DFT results

bare TiN(100), surface Ti atom (bonded to 5 N, and to N of the adsorbate; 0.1 Å below the adsorbate-free surface's top heavy atom; one of 2 alike) beside reacted NF3 (split into N (on N and Ti) and 3 × F (on Ti)), coverage 0.86 per nm² by PBEsol ΔSCF on r2SCAN+rVV10 geometries (remark: its lab check passed, but had no case like this; other products may be lower) → Ti 2p3/2 chemical shift referenced to the substrate's own Ti 2p3/2 line 0.09 eV
bare (001) surface of C54-TiSi2, surface Ti atom (bonded to 7 Si, and to O and C of the adsorbate; 0.1 Å above the adsorbate-free surface's top heavy atom) beside intact adsorbed CoCp(CO)2, at a coverage of 0.64/nm² by RPBE ΔSCF on r2SCAN+rVV10 geometries (remark: its lab check passed, but had no case like this; the thin slab distorts; the surface is metastable, as it has a lower form; at best metastable, as a reacted form is lower; a bond of the surface opens) → Ti 2p3/2 chemical shift referenced to the substrate's own Ti 2p3/2 line 0.63 eV
hydroxylated anatase TiO2(001), with 4.7 terminal OH per nm², Ti atom (in C9H21O6Ti; bonded to 3 O, and to 2 O of the surface) of the adsorbed product of the step O-Ti(OiPr)3* + O3 → O-Ti(OiPr)2(OCMe2-OOOH)* (earlier: Ti(OiPr)4 binds at O-H and loses OiPr as iPrOH), coverage 0.78 per nm² by PBEsol ΔSCF on r2SCAN+rVV10 geometries (remark: its lab check passed, but had no case like this; the real surface's full reconstruction is left out; the product may have lower forms; less sure for a transition metal in a compound) → Ti 2p3/2 chemical shift referenced to the substrate's own Ti 2p3/2 line -0.77 eV